Compound & Symmetry & Functional & Calculated electronic band gap [eV] \\
\hline
Ga$_3$Pt$_5$ & No. 55 & GGA-PBEsol & 0.00 \\